crystal; system; functional; remark; log10 of the uptake selectivity for W(110) over Si3N4 (ratio of rates) at 150 °C; log10 of the uptake selectivity for W(110) over Si3N4 (ratio of rates) at 250 °C; log10 of the uptake selectivity for W(110) over Si3N4 (ratio of rates) at 350 °C
clean W(110) vs. a-Si3N4 bearing 4.3 NH2/nm² and 4.3 NH/nm²; "initial uptake of tetrakis(dimethylamido)molybdenum after the inhibitor acetylacetone (enol) (100 Pa; a layer with a one-molecule gap in each cell wherever it stays), p_precursor = 10 Pa"; transition-state theory on r²SCAN+rVV10 (no better than guessing on published processes); "this method missed its lab check on sticking probabilities; first steps on ideal surfaces, not a film's selectivity; one patch of a glass that a learned potential made; the reference surface relaxed to a lower form; the slab has a lower form; this approach missed its lab check on selectivity; uptake on W(110) may be too high"; 1.2; 0.3; -0.3